Calculated properties

Crystal, Space group, Functional, Magnetic moment [μB/atom]
rubidium silver chromium bromide RbAgCrBr6, P312, r²SCAN+U+rVV10, 0.22
MgGaTiO4, P4122, r²SCAN+U, 0.00